* Ag2InGaTe4 in #82, In_Ag defect, site 2a at 0 0 0: r2SCAN+rVV10 with HSE06 band edges ZPL energy for hole capture by the 0 charge state 0.69 eV, Franck–Condon shift for hole capture at charge 0 0.37 eV
* Ta4Co5As5 in #82, O_As defect, site 2c at 0 0.5 0.25: r2SCAN with HSE06 band edges E_ZPL (electron capture, initial charge 0) 0.96 eV, reorganisation energy λ for electron capture by a centre of charge 0 0.45 eV, peak emission energy Eem for electron capture at charge 0 (if radiative) 0.51 eV, emission linewidth at room temperature for electron capture by the 0 charge state 0.36 eV
* bixbyite Dy2O3, Fe_i defect: HSE06 ZPL energy for hole capture by the +1 charge state 3.08 eV, Franck–Condon shift for hole capture at charge +1 1.13 eV, average phonon energy ⟨ħω⟩ for hole trapping at a defect of charge +1 52 meV, lower bound on the electron–phonon coupling strength (Huang–Rhys S) for hole capture at defect charge +1 21.9, classical hole capture barrier (q = +1) 0.84 eV, free-to-bound emission peak (radiative hole capture, initial q = +1) 1.95 eV
* Al8SbAs7 in #216, O_As defect, site 24g at 0.5 0.25 0.25: r2SCAN with HSE06 band edges (remark: further charges may be stable) ZPL energy for hole capture by the -1 charge state 0.90 eV, Franck–Condon shift for hole capture at charge -1 0.69 eV